Computed values

r²SCAN+rVV10 predicts that ordered In<sub>0.5</sub>Ga<sub>0.5</sub>S (P2/m) has a bulk modulus K of 30 GPa.